Task: estimate the DFT (PBEsol) result for PbBi2SnO6 [R3, rhombohedral].
Answer: ΔEf -1.30 eV/atom

Q: What does DFT (PBEsol) give for LiSnAs [P63mc, hexagonal]?
A: The ΔEf is -0.23 eV/atom.

Q: What does DFT-LDA give for FeRuCuAl3 [I4/mmm, tetragonal] (remark: doubtful: it includes the strain energy of another functional's geometry)?
A: The ΔEf is -0.47 eV/atom.

Task: estimate the DFT (PBEsol) result for LiKSTe4 [I-4, tetragonal] (remark: doubtful: it relaxed to a cell whose proportions differ from the given one's by over 8%).
Answer: ΔEf -0.13 eV/atom